r²SCAN gives Y$_{2}$O$_{2}$Te (yttrium oxytelluride) (space group P-3m1, no. 164) a Debye sound velocity of 3.58 km/s, a fastest elastic wave speed in any crystal direction of 5.85 km/s, a lowest elastic wave velocity along any direction of 2.99 km/s, a characteristic acoustic impedance of the polycrystalline material of 33.1 MRayl and a Cahill's glass limit of the phonon thermal conductivity at room temperature of 0.85 W/m-K.
r²SCAN+rVV10 gives KRaBaPt intermetallic (space group P3m1, no. 156) (remark: metallic, and in good metals electrons carry most of the heat) a Debye sound velocity of 1.01 km/s, a fastest elastic wave speed in any crystal direction of 2.35 km/s, a lowest elastic wave velocity along any direction of 0.62 km/s, a characteristic acoustic impedance of the polycrystalline material of 8.7 MRayl and a Cahill's glass limit of the phonon thermal conductivity at room temperature of 0.15 W/m-K.